Simulation summary

| Formula | Case | Functional | Remark | Result |
|---|---|---|---|---|
| α-cristobalite SiO2(101) surface with a single-silanol density of 4.9 nm⁻² | reaction O-H* + Si(nPr)Cl3 → O-Si(nPr)Cl2* + HCl (first ligand exchange), 1.63 nm² surface cell | RPBE//r2SCAN+rVV10 | r2SCAN+rVV10 missed its lab check on barriers; a higher saddle may lie on the way | activation energy from the adsorbed state 1.06 eV; ΔE‡ measured from the infinitely separated reactants 1.32 eV; reverse activation energy from the adsorbed products 1.37 eV; overall reaction barrier, maximum energy rise from any state to a subsequent state, including product desorption 1.32 eV |
| mono-H-terminated Si(111), one H per top-layer Si | etch step (*Si)SiCl3 → *SiCl + SiCl2(g) (SiCl2 leaving; once the site has reacted with 2 HCl), 1.15 nm² surface cell | RPBE//r2SCAN+rVV10 | r2SCAN+rVV10 missed its lab check on barriers | activation energy 1.43 eV; reverse activation energy from the adsorbed products 0.49 eV; overall activation energy with desorption included, taken as the largest climb from any state to a later one 1.43 eV |